First-principles data

| formula | symmetry | system | theory | remark | result |
|---|---|---|---|---|---|
| NbP | I41md | free-standing 0.66 nm thick (112) film, 6 atomic layers, unlike faces with the top one Nb-terminated, with 3.4 Cl atoms/nm² adsorbed in an ordered layer on the top face, 300 K, current along [1-10] | r2SCAN meta-GGA | not checked against measurements; magnetic here, unlike the bulk, perhaps spuriously; functionals differ widely on its moments | ballistic Landauer conductance per width 2.15 G₀/nm; ballistic conductance per unit cross-sectional area 0.254 ×10¹⁵ S/m²; area-normalized ballistic conductance relative to bulk 3.85; (σ/τ)/(σ/τ)_bulk at equal constant τ 1.46; majority-spin ballistic conductance fraction G_maj/(G_maj + G_min) 81 %; G_bal/G_bal,clean along the same crystal direction 1.78 |
| Os | P63/mmc, #194 | free-standing (0001) slab, 1.08 nm thick,, slab of 5 atomic layers, ordered Cl adlayer (7.7 atoms/nm²) on the top surface, 300 K, transport along [11-20] | PBEsol on rescaled r²SCAN geometries | not checked against measurements; the adsorbed atoms are so close that they probably repel and overlap | ballistic conductance per unit width for a Fermi level shift of -0.2 eV 14.5 G₀/nm; ballistic conductance per unit width for a Fermi level shift of -0.1 eV 15.5 G₀/nm; ballistic conductance per unit width for a Fermi level shift of +0.1 eV 16.1 G₀/nm; ballistic conductance per unit width for a Fermi level shift of +0.2 eV 17.2 G₀/nm |
| RuSi (ruthenium silicide) | Pm-3m, #221 | free-standing (110) slab, 2.27 nm thick,, at 300 K, for charge transport in the [1-10] direction in a slab of 11 atomic planes | RPBE on rescaled r²SCAN geometries | not checked against measurements | ballistic conductance per unit width for a Fermi level shift of -0.2 eV 14.6 G₀/nm; ballistic conductance per unit width for a Fermi level shift of -0.1 eV 14.1 G₀/nm; ballistic conductance per unit width for a Fermi level shift of +0.1 eV 12.6 G₀/nm; ballistic conductance per unit width for a Fermi level shift of +0.2 eV 11.2 G₀/nm |
| OsSi (osmium silicide) | Pm-3m, #221 | free-standing (100) slab, 1.91 nm thick,, 13-atomic-layer slab, Si termination on both surfaces, 300 K, current ∥ [011] | r2SCAN meta-GGA | not checked against measurements; magnetic here, unlike the bulk, perhaps spuriously; functionals differ widely on its moments; another spin state competes | ballistic Landauer conductance per width 12.9 G₀/nm; ballistic conductance per unit cross-sectional area 0.521 ×10¹⁵ S/m²; area-normalized ballistic conductance relative to bulk 1.14; (σ/τ)/(σ/τ)_bulk at equal constant τ 0.695; percentage of ballistic conductance from the spin channel that dominates transport 50 % |
| TaSi2 (tantalum silicide) | P6222, #180 | free-standing (10-10) slab, 1.61 nm thick,, atomic layers: 23, termination: Si on both faces, as-cut spacing to next Si layer: 0.66 Å, temperature: 300 K, transport direction: [1-210] | RPBE on rescaled r²SCAN geometries | not checked against measurements | ballistic Landauer conductance per width 5.24 G₀/nm; ballistic conductance per unit cross-sectional area 0.250 ×10¹⁵ S/m²; area-normalized ballistic conductance relative to bulk 0.676; (σ/τ)/(σ/τ)_bulk at equal constant τ 0.426 |
| MoP (molybdenum phosphide) | P-6m2, #187 | free-standing (10-10) slab, 0.84 nm thick,, asymmetric slab of 6 atomic layers, ordered O adlayer of 9.7 atoms/nm² on the P-terminated top surface, T = 300 K, transport along [1-210] | PBEsol on rescaled r²SCAN geometries | not checked against measurements | ballistic conductance per unit width for a Fermi level shift of -0.2 eV 5.72 G₀/nm; ballistic conductance per unit width for a Fermi level shift of -0.1 eV 5.98 G₀/nm; ballistic conductance per unit width for a Fermi level shift of +0.1 eV 6.04 G₀/nm; ballistic conductance per unit width for a Fermi level shift of +0.2 eV 5.76 G₀/nm |
| W2N (tungsten nitride) | I41/amd, #141 | free-standing (100) slab, 0.21 nm thick,, 1 atom thick, at 300 K, current in the [001] direction | RPBE on rescaled r²SCAN geometries | not checked against measurements | ballistic conductance per unit width for a Fermi level shift of -0.2 eV 1.77 G₀/nm; ballistic conductance per unit width for a Fermi level shift of -0.1 eV 2.12 G₀/nm; ballistic conductance per unit width for a Fermi level shift of +0.1 eV 3.02 G₀/nm; ballistic conductance per unit width for a Fermi level shift of +0.2 eV 2.29 G₀/nm |
| Cu2Al3 | P-3m1 | free-standing 0.5 nm thick (0001) film, 5 atomic layers, both faces Al-terminated and cut 0.95 Å above the next Cu layer, 300 K, current along [11-20] | r2SCAN meta-GGA | not checked against measurements | ballistic conductance per unit width for a Fermi level shift of -0.2 eV 7.51 G₀/nm; ballistic conductance per unit width for a Fermi level shift of -0.1 eV 7.53 G₀/nm; ballistic conductance per unit width for a Fermi level shift of +0.1 eV 6.62 G₀/nm; ballistic conductance per unit width for a Fermi level shift of +0.2 eV 5.82 G₀/nm |
| Ru | P63/mmc, #194 | free-standing (0001) slab, 2.99 nm thick,, slab of 14 atomic layers, ordered H adlayer (7.9 atoms/nm²) on the top surface, 300 K, transport along [1-100] | PBEsol on rescaled r²SCAN geometries | not checked against measurements | ballistic Landauer conductance per width 54.3 G₀/nm; ballistic conductance per unit cross-sectional area 1.42 ×10¹⁵ S/m²; area-normalized ballistic conductance relative to bulk 1.00; (σ/τ)/(σ/τ)_bulk at equal constant τ 0.837; G_bal/G_bal,clean along the same crystal direction 0.958 |
| TaC (tantalum carbide) | Fm-3m, #225 | free-standing (110) slab, 1.74 nm thick,, at 300 K, for charge transport in the [001] direction in a slab of 11 atomic planes | RPBE on rescaled r²SCAN geometries | not checked against measurements | ballistic Landauer conductance per width 17.6 G₀/nm; ballistic conductance per unit cross-sectional area 0.778 ×10¹⁵ S/m²; area-normalized ballistic conductance relative to bulk 0.838; (σ/τ)/(σ/τ)_bulk at equal constant τ 0.638 |
| WSi2 (tungsten silicide) | I4/mmm, #139 | free-standing (110) slab, 1.14 nm thick,, slab of 5 atomic layers, ordered N adlayer (5.6 atoms/nm²) on the top surface, 300 K, transport along [1-1-1] | r2SCAN meta-GGA | not checked against measurements | ballistic Landauer conductance per width 5.93 G₀/nm; ballistic conductance per unit cross-sectional area 0.404 ×10¹⁵ S/m²; area-normalized ballistic conductance relative to bulk 2.65; (σ/τ)/(σ/τ)_bulk at equal constant τ 1.06; G_bal/G_bal,clean along the same crystal direction 1.01 |
| Ni | Fm-3m, #225 | free-standing (111) slab, 2.2 nm thick,, at 300 K, for charge transport in the [1-21] direction in a slab of 11 atomic planes | DFT (PBEsol) | not checked against measurements | ballistic conductance per unit width for a Fermi level shift of -0.2 eV 43.9 G₀/nm; ballistic conductance per unit width for a Fermi level shift of -0.1 eV 43.7 G₀/nm; ballistic conductance per unit width for a Fermi level shift of +0.1 eV 45.6 G₀/nm; ballistic conductance per unit width for a Fermi level shift of +0.2 eV 40.5 G₀/nm |